formula	symmetry	functional	result
Fr4PoS	P4/mmm	r²SCAN+rVV10	electric field gradient (EFG) Vzz at francium nuclei 10.4 ×10²¹ V/m²; electric field gradient asymmetry η at the francium nucleus 0.30; electric field gradient (EFG) Vzz at polonium nuclei 5.15 ×10²¹ V/m²; electric field gradient asymmetry η at the polonium nucleus 0.00; electric field gradient (EFG) Vzz at sulfur nuclei -0.40 ×10²¹ V/m²; electric field gradient asymmetry η at the sulfur nucleus 0.00
TiPt4In	Cmcm	DFT-r2SCAN	electric field gradient (EFG) Vzz at titanium nuclei -1.67 ×10²¹ V/m²; electric field gradient asymmetry η at the titanium nucleus 0.87; magnitude of the Ti quadrupole coupling constant 9.96 MHz; position of the highest-frequency peak in the titanium NQR spectrum 1.96 MHz; electric field gradient (EFG) Vzz at indium nuclei -16.1 ×10²¹ V/m²; electric field gradient asymmetry η at the indium nucleus 0.14
Au2ZrSn	P4/mmm	DFT-r2SCAN	electric field gradient (EFG) Vzz at zirconium nuclei -0.77 ×10²¹ V/m²; electric field gradient asymmetry η at the zirconium nucleus 0.00; magnitude of the Zr quadrupole coupling constant 3.27 MHz; position of the highest-frequency peak in the zirconium NQR spectrum 0.981 MHz; electric field gradient (EFG) Vzz at tin nuclei 26.7 ×10²¹ V/m²; electric field gradient asymmetry η at the tin nucleus 0.00
V12CrGe3	Pmmm	DFT-r2SCAN	electric field gradient (EFG) Vzz at chromium nuclei -0.78 ×10²¹ V/m²; electric field gradient asymmetry η at the chromium nucleus 0.41; magnitude of the Cr quadrupole coupling constant 2.83 MHz; position of the highest-frequency peak in the chromium NQR spectrum 1.45 MHz
La2IrZn	Amm2	DFT-r2SCAN	electric field gradient (EFG) Vzz at zinc nuclei 5.68 ×10²¹ V/m²; electric field gradient asymmetry η at the zinc nucleus 0.57; magnitude of the Zn quadrupole coupling constant 16.8 MHz; position of the highest-frequency peak in the zinc NQR spectrum 4.77 MHz
Zr2CAs	P63/mmc	DFT-r2SCAN	electric field gradient (EFG) Vzz at arsenic nuclei -2.97 ×10²¹ V/m²; electric field gradient asymmetry η at the arsenic nucleus 0.00; magnitude of the As quadrupole coupling constant 22.3 MHz; position of the highest-frequency peak in the arsenic NQR spectrum 11.2 MHz
La2Hf2O5S2	I4/mmm	DFT-r2SCAN	electric field gradient (EFG) Vzz at lanthanum nuclei 2.72 ×10²¹ V/m²; electric field gradient asymmetry η at the lanthanum nucleus 0.00; magnitude of the La quadrupole coupling constant 13.5 MHz; position of the highest-frequency peak in the lanthanum NQR spectrum 2.90 MHz; electric field gradient (EFG) Vzz at hafnium nuclei 11.4 ×10²¹ V/m²; electric field gradient asymmetry η at the hafnium nucleus 0.00
Ni3Rh2B2	C2/m	DFT-r2SCAN	electric field gradient (EFG) Vzz at rhodium nuclei 0.77 ×10²¹ V/m²; electric field gradient asymmetry η at the rhodium nucleus 0.65; electric field gradient (EFG) Vzz at boron nuclei 0.45 ×10²¹ V/m²; electric field gradient asymmetry η at the boron nucleus 0.56; magnitude of the B quadrupole coupling constant 0.439 MHz; position of the highest-frequency peak in the boron NQR spectrum 0.231 MHz
Y3In3TiS8	R-3m	r²SCAN+rVV10	electric field gradient (EFG) Vzz at titanium nuclei -0.85 ×10²¹ V/m²; electric field gradient asymmetry η at the titanium nucleus 0.00; magnitude of the Ti quadrupole coupling constant 5.05 MHz; position of the highest-frequency peak in the titanium NQR spectrum 1.08 MHz
Cs2Ac2ZrSe6	C2/m	r²SCAN+rVV10	electric field gradient (EFG) Vzz at zirconium nuclei -0.87 ×10²¹ V/m²; electric field gradient asymmetry η at the zirconium nucleus 0.91; magnitude of the Zr quadrupole coupling constant 3.71 MHz; position of the highest-frequency peak in the zirconium NQR spectrum 0.995 MHz
Rb2PbCoF6	C2/m	r²SCAN+U	electric field gradient (EFG) Vzz at cobalt nuclei 9.40 ×10²¹ V/m²; electric field gradient asymmetry η at the cobalt nucleus 0.01; magnitude of the Co quadrupole coupling constant 95.5 MHz; position of the highest-frequency peak in the cobalt NQR spectrum 20.5 MHz
CoNi2	Pnma	DFT-r2SCAN	electric field gradient (EFG) Vzz at cobalt nuclei -1.28 ×10²¹ V/m²; electric field gradient asymmetry η at the cobalt nucleus 0.09; magnitude of the Co quadrupole coupling constant 13.0 MHz; position of the highest-frequency peak in the cobalt NQR spectrum 2.78 MHz
Rb2Pb2Te3	C2/c	r²SCAN+rVV10	electric field gradient (EFG) Vzz at rubidium nuclei 2.09 ×10²¹ V/m²; electric field gradient asymmetry η at the rubidium nucleus 0.76; magnitude of the Rb quadrupole coupling constant 6.75 MHz; position of the highest-frequency peak in the rubidium NQR spectrum 3.69 MHz; electric field gradient (EFG) Vzz at lead nuclei -8.66 ×10²¹ V/m²; electric field gradient asymmetry η at the lead nucleus 0.09
Ba2AgGa3	Fmmm	DFT-r2SCAN	electric field gradient (EFG) Vzz at silver nuclei 17.9 ×10²¹ V/m²; electric field gradient asymmetry η at the silver nucleus 0.08
Ti2Ru5B4	Pbam	DFT-r2SCAN	electric field gradient (EFG) Vzz at titanium nuclei 5.05 ×10²¹ V/m²; electric field gradient asymmetry η at the titanium nucleus 0.35; magnitude of the Ti quadrupole coupling constant 30.2 MHz; position of the highest-frequency peak in the titanium NQR spectrum 6.38 MHz
Sc4PdAl3	P4/mmm	DFT-r2SCAN	electric field gradient (EFG) Vzz at palladium nuclei -4.13 ×10²¹ V/m²; electric field gradient asymmetry η at the palladium nucleus 0.00; magnitude of the Pd quadrupole coupling constant 65.9 MHz; position of the highest-frequency peak in the palladium NQR spectrum 19.8 MHz